DFT results

We ran TASK on a germanium vacancy (V_Ge) near the interface of SiO$_2$ with (001)-oriented Si$_{0.5}$Ge$_{0.5}$ biaxially strained to match silicon (9.0 Å from interface 2 on the Si$_{0.5}$Ge$_{0.5}$ side, at a site with 2 Ge and 2 Si nearest neighbours) (remark: one site in one model; shallow levels aren't counted; a nearby site is lower; a lower state of another sort isn't counted) and found that its stable charge state q at E$_F$ = E$_V$ (Si$_{0.5}$Ge$_{0.5}$) is 0.00 e and its stable charge state for the Fermi level at the Si$_{0.5}$Ge$_{0.5}$ conduction band minimum is -2 e.